First-principles data

compound	space group	system	theory	remark	(1+/0) thermodynamic transition level above the valence band edge [eV]	donor ionization energy (1+/0) [eV]	acceptor ionization energy (0/1−) [eV]	(0/1−) thermodynamic transition level below the conduction band edge [eV]
C14H14Cl2N4Zn	P21, monoclinic	hydrogen vacancy (V_H), site at 0.35 0.9 0.86, multiplicity 2, Wyckoff letter a	HSE06	further charges may be stable	2.79	2.49	3.16	2.12